Calculated properties

Cr at the (11-21)[1-100] symmetric tilt grain boundary in hcp Ru (substituting on the most compressed Ru site, one solute atom per 0.84 nm²) was studied in r²SCAN (remark: this method missed its lab check), where its segregation energy from substitutional solution in bulk ruthenium (negative when the solute is bound) equals -0.08 eV.